Q: What does r2SCAN-D4//ωB97X-D3(BJ) give for the reaction NH3(g) + e⁻ → NH2⁺(g) + H(g) + 2e⁻?
A: The 0 K thermochemical limit for the reaction is 15.44 eV.

Q: What does rev-vdW-DF2 give for NH2 adsorbed on Ru(0001) precovered with 1.3 (Cp) per nm² (1.59 nm² cell) (remark: this method missed its lab check on clean surfaces; the clean surface's cell may differ in width)?
A: The ΔΔE_ads vs. clean surface (positive = weaker binding) is 0.05 eV.

Q: What does transition-state theory on r2SCAN+rVV10 give for the reaction butanal → butanal* (bound by its C and its O) on amorphous TiO2 film surface with an areal OH density of 4.1/nm² (surface cell area 1.46 nm², p = 10 Pa) (remark: this method missed its lab check on sticking probabilities; one patch of a glass that a learned potential made; the product can fall back, so it assumes a further step that takes 1 s; with estimated vibrations)?
A: The log10(net TOF / s⁻¹) at 150 °C, without competing reactions is -6.0, the log10(net TOF / s⁻¹) at 250 °C, without competing reactions is -7.4, the log10(net TOF / s⁻¹) at 350 °C, without competing reactions is -8.5 and the log10(net TOF / s⁻¹) at 450 °C, without competing reactions is -9.3.

Q: What does rev-vdW-DF2//r2SCAN+rVV10 give for the reaction Al(acac)2* + Hacac(g) → Al(acac)3* + H* (on O) at a top Al atom (originally bonded to 3 O) on clean α-Al2O3(0001) (surface unit cell of 1.37 nm²) (remark: not checked against measurements; a state may be metastable; crowded by its periodic images)?
A: The reaction energy of ligand uptake is -1.81 eV.

Task: estimate the r2SCAN meta-GGA result for interstitial F at the Σ11 (113)[1-10] STGB in CaF2-type CoSi2 (A = 0.94 nm² per solute) (remark: not checked against measurements).
Answer: segregation energy for the energetically preferred site, interstitial solute in bulk CoSi2 as reference (negative = stable segregation) -2.79 eV

Task: estimate the r2SCAN meta-GGA result for oxygen vacancy near the a-ZrO2/a-SiO2 interface (5.4 Å into the amorphous SiO2 from interface 1, total charge 0, reaction: Si-Si + H2 → Si-H + H-Si) (remark: one path at one site in one model; may include a change elsewhere in the stack; not checked against measurements).
Answer: activation energy of the forward reaction 2.36 eV, Ea,rev 2.27 eV and reaction energy, ΔE 0.10 eV

Task: estimate the transition-state theory with Eckart tunneling on ωB97M-V//ωB97X-D3(BJ) result for the homogeneous gas-phase silylation step CoCl2 + SiH4 → Co(SiH3)Cl + HCl (remark: not checked against measurements).
Answer: log10 of the fraction of collisions leading to reaction at 100 °C (high-pressure limit) -21.3, log10 of the fraction of collisions leading to reaction at 200 °C (high-pressure limit) -17.2, log10 of the fraction of collisions leading to reaction at 300 °C (high-pressure limit) -14.5 and log10 of the fraction of collisions leading to reaction at 400 °C (high-pressure limit) -12.6

Task: estimate the HSE06 on r2SCAN+rVV10 geometries result for Ruddlesden-Popper Sr3Ti2O7 ((001) film at +1% biaxial strain, space group I4/mmm) (remark: not checked against measurements).
Answer: computed bandgap energy 3.41 eV

Q: What does optB88-vdW//rev-vdW-DF2 give for MoO on Mo(321) (remark: the same calculation in rev-vdW-DF2 missed its lab check)?
A: The formation energy (reference species: Mo(s), H2O(g), H2(g)) is -1.58 eV.

Q: What does PBEsol on rescaled r2SCAN geometries give for a freestanding [010]-oriented nanowire, 1.03 nm in diameter, of PtSi (Pnma, #62) (20 atoms per unit cell, composition Pt10Si10) (remark: this method missed its lab check on elements' work functions)?
A: The electron work function is 4.86 eV.

Task: estimate the PBEsol + Boltzmann transport with a constant mean free path result for YZnGe (P6_3/mmc, #194) (DFT-r2SCAN optimised crystal structure) (remark: not checked against measurements).
Answer: three-axis-averaged transverse orbital Δρ/ρ(0) at Bℓ = 100 T nm (ℓ the mean free path) 1.5 %, three-axis-averaged transverse orbital Δρ/ρ(0) at Bℓ = 1000 T nm (ℓ the mean free path) 43 %, longitudinal Lorentz-force magnetoresistance Δρ/ρ0 (three-axis mean, B × mean free path = 100 T nm) 0.35 % and longitudinal Lorentz-force magnetoresistance Δρ/ρ0 (three-axis mean, B × mean free path = 1000 T nm) 4.2 %

Task: estimate the r2SCAN on r2SCAN+rVV10 geometries result for a free-standing (011) slab of polar orthorhombic (Pca21) HfO2 with 8 cation layers (polar axis along c, under +3% biaxial strain, 1 OH⁻ adsorbed on the positive surface and 1 H⁺ on the negative surface per 39 Å² cell) (remark: not checked against measurements).
Answer: surface formation energy (mean of both faces, relative to the equally strained crystal and free H2O at 0 K) 1.27 J m-2, energy relative to the bulk monoclinic (P21/c) phase without strain and free H2O at 0 K 507.5 meV per cation and energy of the corresponding bulk at the same strain with respect to unstrained monoclinic (P21/c) bulk 117.3 meV per cation

Task: estimate the RPBE result for a single Ir adatom on Cu(111) under 3% of biaxial compression (remark: not checked against measurements).
Answer: ΔE_hop, easy direction 0.103 eV

Task: estimate the r2SCAN-D4//ωB97X-D3(BJ) result for the gas-phase dissociative ionization e⁻ + CH2tBu → CH3C(CH)(CH3)2 + H⁺ + 2 e⁻ (parent molecule: neopentyl radical) (remark: not checked against measurements; a ground state's spin is unsure).
Answer: 0 K thermochemical limit for the reaction 18.09 eV

Q: What does optB88-vdW//r2SCAN+rVV10 give for the reaction O-H* + MoO2Cl2 → O-MoOCl2(OH)* on a-WO3 with 4.1 OH/nm² (W native oxide model) (1.46 nm² surface unit cell) (remark: r2SCAN+rVV10 missed its lab check on barriers; one patch of a glass that a learned potential made)?
A: The activation barrier from the adsorbed state is 0.30 eV and the energy of the transition state with respect to the separated reactants is -0.46 eV.

Q: What does optB88-vdW//r2SCAN+rVV10 give for the reaction Mo(NtBu)2(NMe2)2 → Mo(NtBu)2(NMe2)* + NMe2* (Mo(NtBu)2(NMe2)2 = bis(tert-butylimido)bis(dimethylamido)molybdenum) at a full inhibitor layer of ethanol (bound by EtOH → C2H5O* + ½ H2; 6.7 per nm²) on bare W(110) surface (1.48 nm² surface unit cell) (remark: not checked against measurements; a higher saddle may lie on the way; an unconfirmed saddle; the inhibitors move aside, over an unknown barrier)?
A: The energy of the transition state with respect to the separated reactants is 3.19 eV, the activation barrier from the adsorbed state is 4.26 eV and the change in transition-state energy on inhibition, inhibited minus uninhibited, most favourable site on each surface is 7.98 eV.

Task: estimate the r2SCAN meta-GGA result for an Au interstitial (Au_i) in low quartz (SiO2) (charge +1, atom: Si with 4 O at 1.59 to 1.69 Å, 2.9 Å from the defect).
Answer: Si Bader charge q (ground state) 3.23 e and Si Bader charge variation ΔQ with respect to the perfect lattice 0.00 e

Q: What does B2GP-PLYP-D3(BJ)//ωB97X-D3(BJ) give for the capture of a free electron by vapor-phase TeO2(OH) with dissociation to TeO2⁻ + OH (remark: not checked against measurements)?
A: The 0 K thermochemical limit for the reaction is -0.83 eV.

Q: What does rev-vdW-DF2 give for the reaction TaI* → Ta* + I* on N-terminated ε-TaN(10-11)?
A: The transition-state Ta–I bond length for the bond being broken is 3.44 Å, the magnitude of the imaginary vibrational wavenumber at the saddle point, slab kept rigid is 41 cm-1, the net charge on the adsorbate at the saddle point (Bader partitioning) is 0.39 e and the ZPE correction to the forward barrier is -0.01 eV.

Task: estimate the scalar-relativistic Hartree-Fock result for a pair of neutral Sc and W atoms in vacuum (lowest electronic state found, relative to the separated-atom limit) (remark: not checked against measurements).
Answer: pair potential V(r) at r = 0.7 Å 640.1 eV, pair potential V(r) at r = 0.8 Å 377.5 eV and pair potential V(r) at r = 0.9 Å 228.5 eV

Q: What does r2SCAN meta-GGA give for oxygen interstitial (O_i) in a-In-Ga-Zn-O with In:Ga:Zn = 1:3:2 (Q = -1, O coordination: 1 × Ga at 1.88 Å, 2 × In at 2.10, 2.17 Å) (remark: a learned potential made the glass)?
A: The QTAIM charge of that O atom is -1.07 e.

Task: estimate the r2SCAN+rVV10 result for the band of the rock of SiH3 bonded to Ge (4 modes per cell) at the reacting site after the step Si2H6(g) → SiH3* + SiH3* (at the two atoms of one dimer (bare Ge and bare Ge)) on (001) face of silicon (2×1 structure, rest of the surface covered with H) (2.4 nm² supercell) (remark: the product may have lower forms).
Answer: ω_harm (lowest mode of the band) 502 cm-1 and ω_harm (highest mode of the band) 515 cm-1

Q: What does rev-vdW-DF2 on r2SCAN+rVV10 geometries give for the reaction Si-O + HCl → Si-Cl + H-O of one molecule with one Si-O bond in porous OSG (SiCOH) with CH3/Si = 2/3 (Si27C18O45H54 cell) (attack at the Si of one SiO3C1 unit, 1.64 Å bond picked for low saddle-point energy, leaving O shared by 2 Si with a bridging angle of 133°) (remark: barely checked against measurements; the glass is a bond-switching model; probably about 0.2 eV too low, to judge by coupled cluster on molecules; a higher saddle may lie on the way)?
A: The barrier height ΔE‡ relative to the infinitely separated molecule and glass is 0.85 eV and the transition-state energy above the molecule's lowest state beside the bond is 1.25 eV.

Q: What does HSE06 on r2SCAN geometries give for an In atom (bonded to 5 O at 2.05 to 2.16 Å) in InGaZnO4 in a low-density amorphous state at 5.53 g/cm³ (pristine, quenched model 6) (remark: such values missed their lab check, which had only other elements; a learned potential made the glass; the sign means little, as η is near 1)?
A: The ¹¹⁵In quadrupolar coupling constant C_Q is 128 MHz.